{"formula": "InGa3ScAlN6", "sg": "R3", "xc": "DFT-LDA", "remark": "doubtful: it includes the strain energy of another functional's geometry", "E_mix (ref. InGa₃Al₂N₆ and InGa₃Sc₂N₆, both R3) [meV atom⁻¹]": -0.221}